First-principles data

## orthorhombic K2NaLi3Ni2O4 [C222]
DFT (PBEsol) results
formation energy: -1.2 eV/atom

## Ta2Si [I4/mcm], Cd substituting for Ta, 1 in 16
DFT (PBEsol) results
density of states within about 0.4 eV of the Fermi level: 0.565 states/eV per atom

## (11-20)-oriented WZ aluminum arsenide surface, d_slab = 14.0 Å
HSE06@PBE results
electron affinity: 3.6 eV
measured: AlAs (zincblende, F-43m): electron affinity 3.5 eV (298 K)

## (10-10)-oriented hexagonal Y-Sc-Al compound YSc2Al6 surface [P6/mmm], d_slab = 20.1 Å
DFT (r2SCAN) results
density of states within about 0.2 eV of the Fermi level: 0.431 states/eV per atom